Computed values

Q: What does r²SCAN give for Sr6Cd4GeP7 [C2/m] (close pair) (remark: doubtful)?
A: The E(pair) − E(isolated defects) is -0.074 eV.

Q: What does GGA-PBEsol give for Ca2RhIn3 [P63/mmc]?
A: The C33 is 135.7 GPa, the C44 is 44.36 GPa, the ν_H is 0.265, the speed of sound (longitudinal, polycrystalline) is 4.256 km/s, the polycrystalline shear wave velocity is 2.407 km/s and the θ_D from elastic constants is 281.5 K.